InSeF in #12
functional: SG4
hole eff. mass (directional harmonic avg.): 0.688 m_e

BeZnI4 in #23
functional: HSE06+BSE
binding energy of the first direct exciton: 1.006 eV
E_opt (first bright exciton): 3.560 eV
589 nm refractive index with excitonic contributions included: 2.163